DFT results

We ran r2SCAN on the C-C pair (interstitial C) in Co (Fm-3m) (108-site supercell, 3.72 Å apart, sharing 1 host neighbour, each C beside 6 Co) and found that its magnetic moment on the C atom is 0.11 μ_B.